Task: estimate the GW (G0W0@PBE) result for alpha-CsSnI3 (Pm-3m).
Answer: calculated band gap 0.8 eV